Computed values

Crystal; Symmetry; Case; Functional; Remark; Result
tetragonal Ir9MnV2; P4/mmm; -; PBEsol+DMFT; not the ground state; calculated band gap 0.00 eV
tetragonal Ta4BaC6; P4/mmm; ε_[110] = -1%, uniaxial; CHGNet 0.3.0 (machine-learned potential); -; "energy relative to the unstrained cell 0.810 meV/atom; uniaxial stress, positive in tension -1.657 GPa"
trigonal Mo2WS5Te; P3m1; -; rev-vdW-DF2; -; "shear modulus (Hill average) 39.47 GPa; Young's modulus (Hill average) 95.65 GPa; elastic constant C13 15.46 GPa; elastic constant C33 47.76 GPa; elastic constant C44 18.27 GPa; Poisson's ratio (Hill average) 0.212"
tetragonal GaNaTe2; P-4m2; (001) biaxial strain, ε = +0.5%; DFT-PBEsol; -; "onset of strong absorption (10 per μm) 2.279 eV; reflectance at 589 nm 27.65 %; refractive index at 589 nm 3.188; extinction coefficient at 589 nm 0.290; refractive index at 193 nm 1.416; extinction coefficient at 193 nm 2.123"
VGe2; P6222; -; DFT (r2SCAN); -; "elastic constant C33 369.4 GPa; elastic constant C44 111.6 GPa; Poisson's ratio (Hill average) 0.192; longitudinal speed of sound in a polycrystal 6.310 km/s; transverse speed of sound in a polycrystal 3.897 km/s; elastic Debye temperature 525.8 K"
monoclinic Pt3Pd5V4; C2; -; DFT (r2SCAN); -; formation energy -0.42 eV per atom
hexagonal TaSrB4; P6/mmm; -; MACE-MPA-0 (machine-learned potential); -; volume 10.7 Å³ per atom
cubic AgSr2Sb; Fm-3m; -; DFT (r2SCAN); doubtful: the gap is so narrow that the bands may be inverted; electron effective mass 0.16 electron masses